Calculated properties

* low quartz (SiO2), C–F complex (C_{O}–F_{i}), lowest-energy configuration for each charge state: DFT-HSE06 (remark: the supercell may bias an open shell's anisotropy; not checked against measurements) change in formation energy at a hydrostatic volume change of -1.5% (charge 0) 58 meV, change in formation energy at a hydrostatic volume change of +1.5% (charge 0) -52 meV, change in formation energy at -2% biaxial strain in the (001) plane (charge 0) 167 meV, change in formation energy at +2% biaxial strain in the (001) plane (charge 0) -135 meV, change in formation energy at -1% strain under uniaxial stress along [100] in the most favourable orientation (charge 0) 18 meV, change in formation energy at +1% strain under uniaxial stress along [100] in the most favourable orientation (charge 0) -58 meV
* the aqueous cleavage of the B-O bond of B(OH)2-OSi(OH)3 (a cluster model of borosilicate glass) by H2PO4⁻, 3 further explicit waters, etchant at 1 mol/L, an alternative to the lowest path found, associative path: ωB97M-V/C-PCM//B3LYP-D4 (remark: this method missed its lab check) Gibbs energy barrier at 25 °C (largest rise from the reactants or any minimum reached first) 47.9 kJ/mol
* cyclo[C(CHCH)CHCHCHCH] adsorbed on Ir(211): rev-vdW-DF2 net Bader charge on the adsorbate -0.29 e, work function change on adsorption (one adsorbate per 1.09 nm²) -0.98 eV, highest harmonic wavenumber of the adsorbate 3123 cm-1
* Langmuir-Hinshelwood step O* + C5H5* → OH* + cyclo[CCHCHCHCH]* on the (110) facet of Mo: optB88-vdW//rev-vdW-DF2 (remark: the same calculation in rev-vdW-DF2 missed its lab check) activation barrier from the separately adsorbed reactants 1.55 eV
* AlCl3 adsorbed on AlN(0001), with OH on three in four of the top Al atoms and H2O on the rest, coverage 1.00 per nm², intact: rev-vdW-DF2//r²SCAN+rVV10 (remark: not checked against measurements; the slab has an unscreened polarization field; the surface is metastable, as it has a lower form; a bond of the surface opens) adsorption energy (against half a free Al2Cl6 molecule) -1.96 eV
* V_O in a-In-Ga-Zn-O (In:Ga:Zn = 1:3:6), O site with 2 Ga + 1 Zn neighbours, averaged over 4 sites, E_F = CBM, ½O2 reference: DFT-HSE06 (remark: a learned potential made the glass; not checked against measurements) formation energy (charge +2) 3.96 eV
* alpha-Al2O3 (R-3c), interstitial N, charge +1, spin 1, about C1 symmetry, nucleus: Al with 6 O at 1.79 to 1.99 Å, 2.4 Å from the atom with the most spin: DD-PBE0 on HSE06 geometries (remark: a lower, rearranged state exists; the ground state is unsure) quadrupole coupling eQVzz/h of ²⁷Al 5.35 MHz, net spin on the atom (in its Voronoi cell) 0.005 electrons
* bare W(110) surface, C atom (in CH3Al; bonded to 3 H and Al) of reacted AlMe3 (split into CH3Al (on W) and 2 × CH3 (on W)), θ = 0.88 nm⁻²: r²SCAN on r²SCAN+rVV10 geometries (remark: other products may be lower) Bader charge of C (ground state) -0.71 e, Bader charge of C (with the core hole, counting its charge) -1.37 e, adsorbate's gain of Bader electrons with the core hole (which overstates the charge transfer) 0.92
* the reaction CN* → C* + N* on Al/Ni-terminated NiAl(110) precovered with 10.7 O per nm², 0.94 nm² cell: rev-vdW-DF2 (remark: the surface itself rearranges) C-N distance in the transition state (breaking bond) 1.96 Å, magnitude of the transition state's imaginary frequency (rigid slab) 398 cm-1, net Bader charge on the adsorbate in the transition state -3.14 e, zero-point correction to the forward barrier -0.05 eV
* gaseous Co(O)H, name: hydridooxocobalt: ωB97M-V//ωB97X-D3(BJ) (remark: not checked against measurements; unsure, as CCSD(T) disagrees) adiabatic ionization energy (the cation is rearranged) 6.38 eV
* clean strained Si(001)-(2×1), ε_∥ = +1.5%, reaction Pb (adatom) + Si (top layer) → Pb (top layer) + Si (adatom) (incorporation of an adatom), periodic surface cell, 2.44 nm²: rev-vdW-DF2//r²SCAN+rVV10 (remark: not checked against measurements) incorporation energy (negative if favourable) 0.27 eV
* sinoite (Si2ON2), Y incorporated on the Si sublattice (Y_{Si}): DFT-HSE06 distance from the Y atom to its nearest neighbour, O (charge +3) 2.06 Å, displacement of the Y atom from the lattice site (charge +3) 2.47 Å, distance from the Y atom to its nearest neighbour, O (charge 0) 2.03 Å, displacement of the Y atom from the lattice site (charge 0) 0.86 Å, distance from the Y atom to its nearest neighbour, O (charge -1) 2.03 Å, displacement of the Y atom from the lattice site (charge -1) 0.39 Å
* hydroxylated ZrO2(-111) in the monoclinic phase, with 4.5 bridging OH/nm², reaction O-[C3H9Si]* + HfCl4 → O-HfCl3* + [C3H9Si]Cl at a full inhibitor layer of (dimethylamino)trimethylsilane (bound by SiMe3(NMe2) + H* → SiC3H9* + C2H7N; 3.0 per nm²), less one molecule per cell,, cell footprint 1.33 nm², gas pressure set to 10 Pa: transition-state theory on rev-vdW-DF2//r²SCAN+rVV10 (remark: not checked against measurements; with estimated vibrations) log10 of the net rate per site in s⁻¹, ignoring competing reactions (150 °C) -1.4, log10 of the net rate per site in s⁻¹, ignoring competing reactions (250 °C) 1.4, log10 of the net rate per site in s⁻¹, ignoring competing reactions (350 °C) 2.9
* In-Ga-Zn oxide (amorphous, 5:1:6 metal atomic ratio), Zn atom (bonded to 4 O at 1.97 to 2.04 Å), pristine, quenched model 1: LAK on r²SCAN geometries (remark: such values missed their lab check; a learned potential made the glass) quadrupole coupling C_Q of ⁶⁷Zn 11.7 MHz
* CF2CO + F⁻ channel of DEA to gaseous CF3CO, parent molecule: trifluoroacetyl radical: PBE0-D3(BJ)//ωB97X-D3(BJ) (remark: not checked against measurements) thermochemical threshold energy at 0 K 0.57 eV
* zinc-blende AlAs (#216), bismuth substitutional on aluminum: r²SCAN with HSE06 band edges highest stable charge 2 e, lowest stable charge 0.00 e
* gas-phase dissociative electron attachment e⁻ + ZnMe(NEtMe) → Zn(NEtMe) + CH3⁻: B2GP-PLYP-D3(BJ)//ωB97X-D3(BJ) (remark: not checked against measurements) thermochemical threshold energy at 0 K 3.24 eV
* CoSi2 (#225), freestanding 0.42-nm-diameter nanowire oriented along the [100] direction, 6 atoms per unit cell, composition Co2Si4: DFT-r2SCAN (remark: magnetic here, unlike the bulk, perhaps spuriously) largest atomic magnetic moment 0.95 μB, lowest atomic magnetic moment (negative if opposed to the largest) 0.00 μB, net sum of the atomic magnetic moments (per 6-atom cell) 1.90 μB
* 4H-SiC, Au incorporated on the Si sublattice (Au_{Si}), 4H phase, 1×10²⁰ defects/cm³ on Si h sites, -1 charge state, spin moment 2 μ_B each, excluding scattering by free carriers: HSE06 (partly with r²SCAN force constants) + T-matrix and Boltzmann transport (remark: the same calculation in r2SCAN missed its lab check on dopants that give free carriers; the defect's scattering is probably a little low; leaves out scattering by the defect's spin or reorientation; from a small supercell, whose images affect the defect strongly; the force constants are rough) lattice thermal conductivity at 300 K (perpendicular to c) 104 W/(m K), lattice thermal conductivity at 300 K (along c) 101 W/(m K)
* hydroxylated monoclinic HfO2(-111) with terminal OH, bridging OH and H2O densities of 2.3, 2.3 and 2.3 nm⁻², respectively, etch step *Hf + *OH + HF(g) + HF(g) → *Hf-F + HF(g) + H2O(g) (HF turning OH into H2O, with a second HF as the proton's relay), 1.31 nm^2 surface supercell: transition-state theory on r²SCAN+rVV10 (remark: not checked against measurements; a barrierless path may exist; a higher saddle may lie on the way; a lower path may exist; the products lie above the transition state; the saddle covers only a later part of the step) log10 of the rate constant of crossing the barrier in s⁻¹ (from the start of the path, 25 °C) 11.8
* isolated neutral Sc–Cr atom pair, lowest potential curve found, separated-atom asymptote set to zero: scalar-relativistic LDA (remark: not checked against measurements) interaction energy (1.8 Å apart) -2.343 eV, interaction energy (2 Å apart) -2.232 eV
* gas-phase dissociation TiCp2Me2⁺ → TiCpMe2 + Cp⁺: ωB97M-V//ωB97X-D3(BJ) (remark: not checked against measurements) dissociation energy at 0 K 3.77 eV
* transition state of the gas-phase ligand exchange SiCl(CH3)3 + SiH3N(CH3)2 → SiCl(CH3)2(N(CH3)2) + SiH3CH3, on the singlet potential energy surface: ωB97X-D3(BJ) magnitude of the imaginary frequency 273 cm-1, Si-Si distance (additional bond between the two reactants) 2.89 Å, Si-Si Mayer bond order (additional bond between the two reactants) 0.14, total Hirshfeld charge on the first reactant's atoms -0.12 e
* charge-compensated Nb-doped polar orthorhombic ZrO2 (Pca2_1) with Nb on 12.5% and vacancies on 3.12% of the cation sites, fully relaxed, one Zr27Nb4O64 SQS, uniform shift-across (SA) switching path through Pbcm, O passing through the cation planes: r²SCAN+rVV10 volume per cation site (at the transition state) 32.80 Å³, calculated band gap (at the transition state) 3.45 eV